Cr3Au5 (space group Cmmm, #65), at 2 GPa; hybrid DFT (HSE06) (remark: not the ground state); theoretical E_gap 0.00 eV